DFT results

formula & space group & system & method & E$_{vac}$ − E$_{CBM}$ [eV] \\
\hline
SrLaCuSe$_{3}$(130) & No. 63 & Cu-terminated, with SrSe beneath, from the bulk band edges & HSE06 & 2.7 \\
perovskite CaHfS$_{3}$(010) & - & CaS-terminated, with S beneath, from the bulk band edges & r²SCAN & 3.1 \\